r²SCAN+D3(BJ) predicts that H3 Li1 Na1 Rb1 (Imm2) (remark: doubtful: the cell and its end members may not have kept one structure) has a mixing enthalpy with respect to Immm RbNa2H3 and Immm RbLi2H3 of 16.76 meV atom⁻¹.

r²SCAN predicts that Rb2Na3LiH6 (C2) (remark: doubtful: the cell and its end members may not have kept one structure) has a mixing enthalpy with respect to Immm RbNa2H3 and Immm RbLi2H3 of 10.45 meV atom⁻¹.